Simulation summary

[harmonic transition-state theory on RPBE//rev-vdW-DF2] cleavage of hydrogen from surface-bound AlHF, with AlF and H both staying adsorbed, on Al3Ti(110) terminated by aluminum: lg(k_fwd/s⁻¹) at 200 °C = 10.2, lg(k_fwd/s⁻¹) at 300 °C = 10.8, lg(k_fwd/s⁻¹) at 400 °C = 11.3, log10 k_b (s⁻¹ per site, unit coverages) at 300 °C = 11.5
[DFT-HSE06] monoclinic HfO2, V_Hf-V_O associate, charge -3, spin 1/2, on the O site with 3 Hf at a mean 2.08 Å, about C1 symmetry, nucleus: O with 4 Hf at 2.15 to 2.23 Å, 2.23 Å from the atom with the most spin: ¹⁷O principal hyperfine coupling constant (smallest in magnitude) = -7.59 MHz, ¹⁷O A-tensor eigenvalue of intermediate magnitude = -7.74 MHz, ¹⁷O principal hyperfine coupling constant (largest in magnitude) = -12.3 MHz, A_iso^core(¹⁷O) = 0.91 MHz
[LC-ωPBE-D3(BJ)/SMD//B3LYP-D4] In–N bond cleavage in In(OH)2(H2O)-NH2 (a cluster model of InN) by HF in aqueous solution, explicit solvation by 3 further H2O, 1 mol dm⁻³ etchant, mechanism in which the metal first coordinates the new ligand (remark: this method missed its lab check; the change with temperature is unreliable; the metal has fewer neighbors than in many solids, so may react far more easily than its film; the metal may hold too few waters; ωB97M-V's barriers on metals are below measured ones): log10 of the reaction rate per bond in 1/s from the Eyring equation at 80 °C with 1 M etchant = 5.3
[HSE06 ΔSCF on r²SCAN geometries] amorphous In-Ga-Zn oxide (In:Ga:Zn = 1:2:1), Ga atom (with a share of the trapped electrons; neighbours O at 1.89, 1.94 and 1.95 Å; nearest metal In at 2.81 Å; 1.81 Å from the defect) at an O vacancy holding one H (charge -1; as H on metal; the missing O was bonded to 1 In, 2 Ga and 1 Zn; nearest metals Ga at 1.8 Å, In at 2.0 Å, In at 2.2 Å, Zn at 2.5 Å and In at 3.2 Å) (remark: not checked against measurements; a learned potential made the glass; the structure isn't a minimum in HSE06; metals trap two of the electrons, and in HSE06 such forms are almost never as stable as charge +1; without the cell's charged background, about 0.2 eV higher per unit of positive charge): Ga 2p core-level shift (CLS) from the mean Ga binding energy in the pristine film = -0.87 eV
[optB88-vdW//rev-vdW-DF2] PdF3 (space group R-3c) (remark: not checked against measurements; counts from a falsely ferromagnetic state of an element; open d shells are described poorly without a U): harmonic formation enthalpy at 298 K relative to solid Pd and gaseous F2 at 1 bar = -1.377 eV atom⁻¹
[a collision-limit estimate on PBE0-D3(BJ)] gas-phase reaction [AlH2(NEtMe)]2 → 2 AlH2(NEtMe) (remark: not checked against measurements): maximum possible log10 k∞ at 200 °C, k∞ in s⁻¹ = -4.9, maximum possible log10 k∞ at 300 °C, k∞ in s⁻¹ = -0.4, maximum possible log10 k∞ at 400 °C, k∞ in s⁻¹ = 2.7
[r²SCAN+rVV10] C3≡Si• dangling bond near the SiO2/4H-SiC(1-100) interface, 0.3 Å into the 4H-SiC from interface 2, total charge 0, reaction: Si• + H2 → Si-H + H (remark: one path at one site in one model; the end was held apart, and is no minimum; the same calculation in HSE06 missed its lab check): energy of the reaction-path end point relative to the neutral dangling bond and H2 at infinite separation = 0.75 eV
[ωB97X-D3(BJ)] gaseous RuH2F, name: fluorodihydridoruthenium (remark: a species has a lower, rearranged form): harm. freq. (mode 1/6, ascending) = 514 cm-1, harm. freq. (mode 2/6, ascending) = 578 cm-1, harm. freq. (mode 3/6, ascending) = 672 cm-1, harm. freq. (mode 4/6, ascending) = 767 cm-1, harm. freq. (mode 5/6, ascending) = 2178 cm-1, harm. freq. (mode 6/6, ascending) = 2238 cm-1
[PBEsol on r²SCAN+rVV10 geometries] unsupported 6-cation-layer slab model of the (11-20) surface of α-Al2O3 (corundum, R-3c), orientation given for a 4.8 × 4.8 × 13.0 Å bulk cell, each surface carrying 2 adsorbed NH3 per 36 Å² (remark: not checked against measurements): E_surf (mean of both faces, relative to the crystal and free NH3 at 0 K) = 0.69 J/m2, energy relative to bulk corundum (α phase, R-3c) and isolated NH3 at 0 K = 127.3 meV per cation, energy of adsorption on the initially bare film, per NH3 (negative when energetically favoured) = -1.628 eV
[r²SCAN+rVV10] bilayer of GaSe-type In2SSe (Se-In-In-S from the bottom) on InSe in AbbA AccA stacking, stacking written from the bottom layer up, anion sites capitalized, lattice mismatch fully accommodated by strain (remark: not checked against measurements): energy relative to AbbA BaaB stacking = 81.25 meV per unit cell, spacing of the atomic planes bounding the van der Waals gap = 3.864 angstrom, out-of-plane potential difference (top minus bottom, in vacuum) = -174.7 mV
[optB88-vdW//rev-vdW-DF2] the reaction MoO2Cl2* → MoO2Cl* + Cl* on Mo(110) precovered with 10.7 O per nm², 1.12 nm² cell (remark: the same calculation in rev-vdW-DF2 missed its lab check on clean surfaces' barriers; the layer has a lower arrangement that the search missed; the barrier may be far too high, as the path may not begin at the reactant's lowest pose; the layer rearranges into a higher form than its reference, and a lower one may exist; no saddle was found on the path): E_a,app along the proposed path (gas-phase reactant as reference) = -1.84 eV, shift in the gas-referenced energy maximum of the proposed path relative to the clean surface = 2.63 eV
[RPBE//rev-vdW-DF2] cleavage of bromine from surface-bound SiBr3Cl, with SiBr2Cl and Br both staying adsorbed, on NbSi2(10-12) terminated by silicon: E_TS − E(gas-phase reactant) = 0.82 eV